Computed values

crystal & space group & theory & result \\
\hline
La$_{4}$SbAs$_{2}$P & P2/m, monoclinic & r2SCAN+rVV10 & V/N 30.3 Å^3/atom \\
rubidium sodium indium hydride (Rb$_{2}$NaInH$_{6}$) & Fm$\bar{3}$m, cubic & r²SCAN & formation energy from the elements -0.20 eV atom⁻¹ \\
potassium lanthanum yttrium sulfide (K$_{2}$LaYS$_{4}$) & P2/m, monoclinic & r2SCAN+rVV10 & average Bader volume per K atom 21.1 Å^3; average Bader volume per La atom 21.0 Å^3; average Bader volume per Y atom 14.9 Å^3; average Bader volume per S atom 34.7 Å^3 \\
Ti2CrNiIr2Al2 & P-4m2 & r²SCAN & nearest-neighbour Ir–Al distance 2.59 Å; nearest-neighbour Ni–Al distance 2.59 Å; nearest-neighbour Ti–Ir distance 2.61 Å; nearest-neighbour Ti–Ni distance 2.61 Å; nearest-neighbour Ti–Cr distance 2.62 Å \\